{"compound": "Pd4Ag3Bi2", "space_group": "P-3m1", "method": "r²SCAN", "maximum ρλ over the transport axes [×10⁻¹⁶ Ω m²]": 22.4}
{"compound": "YNi2Ge2", "space_group": "P4/nmm, tetragonal", "method": "r²SCAN", "maximum ρλ over the transport axes [×10⁻¹⁶ Ω m²]": 19.0}